Computed values

EAM (force field) run on Fe2Pt2PdNi (space group P4mm, tetragonal) finished: elastic constant C44 = 87.39 GPa, Poisson's ratio (Hill average) = 0.369, longitudinal speed of sound in a polycrystal = 4.292 km/s, transverse speed of sound in a polycrystal = 1.957 km/s, elastic Debye temperature = 280.0 K
MACE-MPA-0+D3(BJ) (machine-learned potential) run on ordered Cs0.5K0.5IO3 (space group Pm, monoclinic) finished: formation energy = -1.3 eV/atom
rev-vdW-DF2 run on K2CuAgHf2O6 (space group Amm2, orthorhombic) finished: calculated band gap = 1.6 eV
r2SCAN+D3(BJ) run on TaSe5 (space group Cmcm, orthorhombic), external pressure of 3 GPa finished: density of states within about 0.4 eV of the Fermi level = 0.346 states/eV per atom